Calculated properties

When Ni2In3 (P-3m1, #164) (+2% (11-20) biaxial strain) is calculated with DFT-PBEsol, the lowest optical-branch frequency at the BZ center (negative for an imaginary mode) is 102.4 1/cm. We ran r2SCAN+D3(BJ) on Nb2SSe3 (P3m1, #156) and found that its lowest optical-branch frequency at the BZ center (negative for an imaginary mode) is 27.96 1/cm. We ran DFT (LDA) on S (Cmcm, #63) (at a pressure of 2 GPa) and found that its lowest optical-branch frequency at the BZ center (negative for an imaginary mode) is 85.12 1/cm. When AgCuF6 (R-3, #148) is calculated with SevenNet-l3i5 (machine-learned potential) (remark: doubtful: it relaxed to a cell whose proportions differ from the given one's by over 8%), the lowest optical-branch frequency at the BZ center (negative for an imaginary mode) is 36.17 1/cm. We ran DFT (r2SCAN) on zircon-type LuVO4 (I41/amd) (at 6 GPa) and found that its lowest optical-branch frequency at the BZ center (negative for an imaginary mode) is 52.36 1/cm, its ε∞ (isotropic average) is 4.219, its zero-frequency electronic refractive index (directional average) is 2.054 and its Δn (ne − no) is 0.172. We ran DFT (r2SCAN) on Ag2CuSiTe4 (I-42m, #121) (uniaxial [001] strain of +2%) and found that its lowest optical-branch frequency at the BZ center (negative for an imaginary mode) is 47.12 1/cm. When YInS3 (Cmc2_1, #36) is calculated with r2SCAN+D3(BJ), the lowest optical-branch frequency at the BZ center (negative for an imaginary mode) is 39.49 1/cm. We ran DFT-PBEsol on AcAgOS (P4/nmm, #129) and found that its lowest optical-branch frequency at the BZ center (negative for an imaginary mode) is 42.09 1/cm. When AlPbO3 (P-31m) is calculated with DFT-PBEsol, the lowest optical-branch frequency at the BZ center (negative for an imaginary mode) is 74.25 1/cm. We ran DFT (LDA) on NbCo2Cu (P4/mmm) and found that its lowest optical-branch frequency at the BZ center (negative for an imaginary mode) is 166.9 1/cm. We ran SevenNet-l3i5 (machine-learned potential) on Sr3InO (Pm-3m, #221) (-1% (001) biaxial strain) and found that its lowest optical-branch frequency at the BZ center (negative for an imaginary mode) is 68.79 1/cm. We ran DFT (r2SCAN) on BaPbSe2 (R-3m, #166) and found that its lowest optical-branch frequency at the BZ center (negative for an imaginary mode) is 38.47 1/cm. We ran HSE12s on CaAuHg3 (I4mm, #107) and found that its lowest optical-branch frequency at the BZ center (negative for an imaginary mode) is 33.95 1/cm. We ran SevenNet-l3i5+D3(BJ) (machine-learned potential) on Sc4Se3SCl4 (Fmm2, #42) (-1% (001) biaxial strain) and found that its lowest optical-branch frequency at the BZ center (negative for an imaginary mode) is 65.74 1/cm. When InGaSe2I2 (Cm, #8) (+1.5% (010) biaxial strain) is calculated with r2SCAN+D3(BJ), the lowest optical-branch frequency at the BZ center (negative for an imaginary mode) is 25.79 1/cm. When BaYTe2F (P4/mmm, #123) is calculated with DFT (r2SCAN), the lowest optical-branch frequency at the BZ center (negative for an imaginary mode) is 38.81 1/cm, the average lattice thermal conductivity at 300 K is 3.488 W/(m K), the lattice thermal conductivity perpendicular to the c axis at 300 K is 2.454 W/(m K), the lattice contribution to the c-axis thermal conductivity at 300 K is 5.556 W/(m K) and the lattice thermal conductivity (κxx + κyy + κzz)/3 at 300 K with one isotope per element is 3.502 W/(m K).